When NiSnBr6 (R3) is calculated with rev-vdW-DF2, the enthalpy of formation is -0.79 eV per atom.
We ran PBE on TaSn2GeO8 (I-42m) and found that its electronic DOS in a window of about ±0.4 eV centered on the Fermi energy is 0.189 states/eV per atom.